Computed values

With LAK, we obtain for NbRuBa2O6 (P4/mmm, tetragonal) (+1% uniaxial deformation along [110]) a net spin moment of 0.11 μ_B/atom. Calculations on AlCNi3 (Pm-3m, cubic) with GGA-PBEsol yield a ρ_calc of 6.883 g/cc, a mean nearest-neighbour (NN) spacing of 2.019 angstrom, a lattice parameter a of 3.730 angstrom and an average distance from the Al site to its 12 nearest neighbors of 2.637 angstrom. With GGA-PBEsol, we obtain for Sn2NiCuAg4 (Pm, monoclinic) (-3.6% (010) biaxial strain) an atomic volume of 16.0 Å3/atom. With SevenNet-l3i5 (machine-learned potential), we obtain for In2PSb (P3m1, trigonal) an atomic volume of 31.6 Å3/atom.